amorphous HfO$_2$ with 6.7 OH per 100 Å² of surface, reaction C3H9Si* + H2O → C3H10OSi + H* at a full inhibitor layer of (dimethylamino)trimethylsilane (bound by SiMe3(NMe2) + H* → SiC3H9* + C2H7N; 2.5 per nm²), 1.19 nm² surface unit cell, gas-phase pressure of 10 Pa by transition-state theory on optB88-vdW//r²SCAN+rVV10 (remark: r2SCAN+rVV10 missed its lab check on layers' densities and losses; a higher saddle may lie on the way; one patch of a glass that a learned potential made; with estimated vibrations) -> log10 of the rate constant from the adsorbed state in s⁻¹ at 250 °C -4.1
(0001) twin in MoP (WC prototype) by RPBE (remark: not checked against measurements; sensitive to the k-points) -> grain-boundary energy, γ$_{GB}$ 0.145 J/m2
bare (010) surface of β-Ga$_2$O$_3$, reaction Ga(acnac)3* + 3 H* (on O) → Ga vacancy holding 3 H + Ga(acnac)3(g) (acnac = 4-iminopent-2-en-2-olate) at a top Ga atom (originally bonded to 3 O), surface unit cell of 1.37 nm² by RPBE//r²SCAN+rVV10 (remark: not checked against measurements; a state may be metastable; crowded by its periodic images; the surface is metastable, as it has a lower form) -> energy change on desorption of the etch product -0.28 eV
oxidation of a model Si(100) site by H$_2$O$_2$ in water (Si-Si bond of SiH(OH)-Si, edge of a Si10 cage with H caps), stepwise oxidative pathway, 1 M etchant, 3 added explicit waters by PBE0-D3(BJ)/SMD//B3LYP-D4 (remark: this method missed its lab check; the change with temperature is unreliable) -> log10 of the Eyring rate constant per bond (s⁻¹) at 80 °C and 1 M etchant -0.1